Q: What does r2SCAN + T-matrix give for V on Si's site in diamond cubic Si in Fd-3m (charge -1, 2 unpaired electrons) (remark: not checked against measurements; leaves out scattering by the defect's spin or reorientation)?
A: The ν_res for phonon scattering is 3.1 THz.

Q: What does PBEsol ΔSCF on r2SCAN+rVV10 geometries give for an N atom (in N2; bonded to N, and to Ti of the surface) of reacted N2O (split into N2 (on Ti) and O (on Si and Ti)) on clean (001)-oriented C54 TiSi₂ surface (coverage 0.64 per nm²) (remark: its lab check passed, but had no case like this; the thin slab distorts; the surface is metastable, as it has a lower form; other products may be lower)?
A: The nitrogen 1s electron binding energy below the Fermi level after calibration against a single experimental peak is 399.97 eV.